Within MACE-MPA-0 (machine-learned potential), SiGe (space group Ama2) (+3% shear strain between [001] and [010]) is found to have a frequency of the lowest Γ-point optical mode (negative values denote imaginary frequencies) of 83.39 cm-1.

Within DFT (PBE), ordered Sn0.25Ge0.375Si0.375 (space group Pm) is found to have a cell volume per atom of 25.4 Å3/atom.

zirconium diselenide (space group P-3m1) (under 3 GPa pressure) was studied in DFT-LDA, where its isotropic shear modulus μ (Hill approximation) equals 36.71 GPa, its Hill Young's modulus EH equals 90.98 GPa, its elastic stiffness coefficient c11 equals 132.4 GPa, its elastic stiffness coefficient c12 equals 31.32 GPa, its elastic stiffness coefficient c13 equals 25.90 GPa and its elastic stiffness coefficient c33 equals 98.35 GPa.

Zn2SnGeO6 (space group R3) was studied in DFT (PBEsol), where its hole effective mass (harmonic mean over directions) equals 2.706 m0.